Simulation summary

diamond cubic Si (Fd-3m), Au on Si's site next to interstitial H, charge 0, spin 1, about Cs symmetry, nucleus: Si with 4 Si at 2.36 to 2.37 Å, 6.01 Å from the atom with the most spin, mean of 2 alike / r2SCAN on HSE06 geometries (remark: the ground state is unsure; the isotropic part lacks core polarization) / A$_{iso}$(²⁹Si): -12.2 MHz / anisotropic part b of the silicon-29 hyperfine interaction (where A∥ = a + 2b): -2.25 MHz